DFT results

crystal & symmetry & theory & alloy formation enthalpy from the Cc parent compounds AgHgAsS$_{3}$ and AgCdAsS$_{3}$ [meV/atom] \\
\hline
ordered AgCd$_{0.5}$Hg$_{0.5}$AsS$_{3}$ & P1 & optB88-vdW & 0.340 \\